Simulation summary

Formula  Space group  System  Theory  Remark  Result
FeVO₄  Cc, no. 9  -  hybrid DFT (HSE06)  -  mean altermagnetic spin-splitting energy calculated with the HSE06 hybrid functional 0.103 eV
ThNi₂Rh₃  P6/mmm, no. 191  -  DFT (r2SCAN)  -  total magnetic moment per atom 0.00 μ_B/atom
TaSiN₃  Pc, no. 7  -  DFT (r2SCAN)  -  calculated energy band gap 1.88 eV
TiV₂O₄  Pnma, no. 62  -  r²SCAN+U  -  total magnetic moment per atom 0.00 μ_B/atom
Ti₄FeCoRh₄Sn₄  P-42m, no. 111  double counting: fixed, bands: r2scan, kelvin: 600  r²SCAN+DMFT at 600 K with a fixed double counting  -  relative DMFT spectral weight of the magnetic ions at the poorer gap edge (taken as 0 for no gap or a gap set by a wide band) 0.00 %
Fe5Be5GaSi4  I4  -  DFT (r2SCAN)  -  crystallographic density D_x 5.75 g/cm³; energy relative to the most stable decomposition products 100 meV atom⁻¹; cohesive energy of the solid 4.41 eV atom⁻¹; N(E_F) 0.41 per eV per atom
NbCo₃P₂  Pmmn, no. 59  -  DFT (PBEsol)  -  crystallographic density D_x 7.98 g/cm³; N(E_F) 0.66 per eV per atom
Ba₂Sm₂ZnNiMnFeO₁₀  P-4m2, no. 115  -  r²SCANh  4f levels left out  calculated direct band gap 2.63 eV
Mn₄Ir₂H₁₁  P1, no. 1  -  DFT (r2SCAN)  -  cell volume per atom 8.4 Å³ per atom
Sc₂RhO₅  C2/m, no. 12  -  DFT (r2SCAN)  -  ΔE_f -2.70 eV atom⁻¹
SrNiF₆  P2/c, no. 13  spin polarization neglected  DFT (r2SCAN)  -  crystallographic density D_x 4.42 g/cm³; cohesive energy of the solid 4.19 eV atom⁻¹
Ga₅Ge₂Bi  R-3m, no. 166  -  DFT (r2SCAN)  -  ΔE_f 0.04 eV atom⁻¹